First-principles data

Task: estimate the PET-OMat-S (machine-learned potential) result for WSiC2 (space group P3m1).
Answer: V/N 11.7 Å³ per atom

Q: What does GFN1-xTB (tight binding) give for TaWMo<sub>2</sub>S<sub>8</sub> (space group Pmm2)?
A: The V/N is 17.2 Å³ per atom.

Task: estimate the GFN1-xTB (tight binding) result for SnBi<sub>2</sub>Se<sub>4</sub> (space group Cmme).
Answer: V/N 25.5 Å³ per atom

Task: estimate the PET-OMat-S (machine-learned potential) result for YSi<sub>2</sub>NbO<sub>8</sub> (space group I-4m2).
Answer: V/N 11.4 Å³ per atom